{"formula": "ZrSi3O8", "sg": "Fmm2", "xc": "DFT-PBE", "remark": "doubtful", "hole conductivity effective mass (directional harmonic mean) [m_0]": 1.996}
{"formula": "cubic Na₂TlIn", "sg": "F4̄3m", "xc": "PET-OMat-S (machine-learned potential)", "lowest optical phonon frequency at Γ (imaginary shown as negative) [cm⁻¹]": 63.04}
{"formula": "rhombohedral Sb₂Ga₂PAs₃", "sg": "R3m", "xc": "DFT-PBEsol", "volumetric mass density [g/cc]": 5.044, "mean nearest-neighbour (NN) spacing [angstrom]": 2.528, "unit-cell edge length a [angstrom]": 3.942, "c [angstrom]": 46.86, "mean distance d_avg of the 4 nearest atoms from the Sb site [angstrom]": 2.776}
{"formula": "cubic Cu₄SnN₄", "sg": "P4̄3m", "xc": "PBE+D3(BJ)", "D(E) averaged from about 0.2 eV below to about 0.2 eV above EF [states/eV per atom]": 0.707}
{"formula": "trigonal AuInSn₂", "sg": "P3̄m1", "xc": "r²SCAN+D3(BJ)", "D(E) averaged from about 0.2 eV below to about 0.2 eV above EF [states/eV per atom]": 0.326, "average vF [10⁵ m/s]": 9.664}
{"formula": "AlVAs2I2", "sg": "Cm", "xc": "SCAN", "remark": "doubtful: it includes the strain energy of another functional's geometry", "formation enthalpy [eV per atom]": -0.30}
{"formula": "Nb₂SeTe₃", "case": "two-dimensional crystal, +0.8% uniaxial strain along the shortest lattice vector", "xc": "PET-OMAD-S (machine-learned potential)", "strain-induced change in total energy [meV atom⁻¹]": 0.513, "2D uniaxial stress σ (positive in tension) [N/m]": 0.431}
{"formula": "tetragonal Zr₃Si₅C₈", "sg": "P4̄", "xc": "DFT (r2SCAN)", "calculated Eg [eV]": 0.67}
{"formula": "trigonal In₃GaSe₄", "sg": "P3m1", "case": "(0001) in-plane biaxial strain of +1%", "xc": "PBE+D3(BJ)", "strain-induced change in total energy [meV atom⁻¹]": 1.324, "half-trace of the in-plane stress tensor (compression negative) [GPa]": 0.775}
{"formula": "tetragonal BaSrZr₂O₆", "sg": "P4/mmm", "xc": "DFT (LDA)", "unit-cell edge length a [angstrom]": 4.132, "c [angstrom]": 8.262, "volumetric mass density [g/cc]": 5.927, "mean nearest-neighbour (NN) spacing [angstrom]": 2.227, "min. Zr–1NN distance [angstrom]": 2.038, "longest Zr–neighbour distance in the first coordination sphere [angstrom]": 2.093}
{"formula": "tetragonal Cs₃RbPt₂Cl₁₂", "sg": "P4̄m2", "case": "+6.75% shear deformation between [001] and [100]", "xc": "DFT (r2SCAN)", "strain-induced change in total energy [meV atom⁻¹]": 3.670, "shear stress [GPa]": 0.582}
{"formula": "trigonal TaNbCN", "sg": "P3m1", "xc": "PET-OMAD-S (machine-learned potential)", "cell volume per atom [Å3/atom]": 11.0}
{"formula": "monoclinic Ni₂GeSi", "sg": "P2₁", "xc": "MACE-MPA-0 (machine-learned potential)", "G_Hill [GPa]": 44.59, "Hill-averaged Young's modulus [GPa]": 122.2, "VRH Poisson's ratio": 0.370, "polycrystalline longitudinal elastic wave velocity vl [km s⁻¹]": 5.372, "polycrystalline transverse sound velocity [km s⁻¹]": 2.441, "Debye temperature derived from elastic moduli [K]": 356.9}
{"formula": "LiAgCl2", "sg": "P4/mmm", "xc": "mBJ", "remark": "doubtful", "hole conductivity effective mass (directional harmonic mean) [m_0]": 0.850}
{"formula": "tetragonal Hf₂SnSiO₈", "sg": "I4̄m2", "case": "(100) in-plane biaxial strain of +1.5%", "xc": "MACE-MPA-0+D3(BJ) (machine-learned potential)", "strain-induced change in total energy [meV atom⁻¹]": 6.270, "half-trace of the in-plane stress tensor (compression negative) [GPa]": 5.224}
{"formula": "rhombohedral AlGaMgO₄", "sg": "R3m", "xc": "hybrid DFT (HSE06)", "calculated smallest direct gap [eV]": 4.435}
{"formula": "orthorhombic iron ditelluride", "case": "+1% strain applied along the [010] axis", "xc": "DFT-PBE", "longest Te–neighbour distance in the first coordination sphere [angstrom]": 2.575, "mean transverse strain ε_trans [%]": -0.147}
{"formula": "TaCu", "sg": "Pm-3m", "xc": "EAM (force field)", "cell volume per atom [Å3/atom]": 14.5}
{"formula": "MgTiO3", "sg": "R3c", "case": "on the lattice of MgSiO3", "xc": "DFT-PBE", "calculated smallest direct gap [eV]": 3.815, "expt.": "unstrained MgTiO3 (R-3): band gap = 3.7 eV (298 K)"}
{"formula": "tetragonal Cr₃SnP", "sg": "P4̄2₁m", "case": "using the Cr₃GeP cell parameters", "xc": "DFT-PBEsol", "calculated Eg [eV]": 0.00}
{"formula": "Rb3Bi", "sg": "Fm-3m", "case": "at 2 GPa", "xc": "DFT (r2SCAN)", "cell volume per atom [Å3/atom]": 40.0}
{"formula": "monoclinic LaTaO₄ (lanthanum orthotantalate)", "sg": "P2/c", "case": "-0.5% strain applied along the [001] axis", "xc": "DFT (r2SCAN)", "lowest optical phonon frequency at Γ (imaginary shown as negative) [cm⁻¹]": 101.7}
{"formula": "GaAl2As3", "sg": "P3m1", "case": "+0.8% uniaxial strain along [1-100]", "xc": "DFT-PBEsol", "cell volume per atom [Å3/atom]": 22.9}
{"formula": "SbF3", "sg": "Pnma", "xc": "DFT-PBEsol", "remark": "doubtful", "hole conductivity effective mass (directional harmonic mean) [m_0]": 3.382}
{"formula": "orthorhombic Y₁₂Co₅Bi", "sg": "Immm", "xc": "DFT-PBE", "cell volume per atom [Å3/atom]": 24.9}
{"formula": "GeInSbSe₄", "case": "two-dimensional crystal", "xc": "DFT (LDA)", "remark": "doubtful", "E_vac − E_CBM [eV]": 5.39}
{"formula": "trigonal WCoCu", "sg": "P3₁12", "xc": "DFT (LDA)", "formation enthalpy [eV per atom]": 0.19}
{"formula": "trigonal TiSnS₄", "sg": "P3m1", "case": "-1.5% strain applied along the [112̄0] axis", "xc": "SevenNet-0+D3(BJ) (machine-learned potential)", "strain-induced change in total energy [meV atom⁻¹]": 1.482, "applied uniaxial stress (σ > 0 for tension) [GPa]": -1.566}
{"formula": "trigonal HfSnS₄", "sg": "P3̄m1", "case": "pressurized to 1 GPa", "xc": "DFT-PBEsol", "effective mass of electrons [m_0]": 0.42}
{"formula": "Au (gold)", "xc": "TPSS", "D(E) averaged from about 0.2 eV below to about 0.2 eV above EF [states/eV per atom]": 0.283, "average vF [10⁵ m/s]": 13.52}
{"formula": "Hf2ZrGe2O10", "sg": "R3m", "xc": "vdW-DF", "effective mass of electrons [m_0]": 0.78}
{"formula": "NdLaS₆", "case": "two-dimensional crystal", "xc": "hybrid DFT (HSE06)", "largest local magnetic moment (spin contribution) [Bohr magnetons]": 2.972}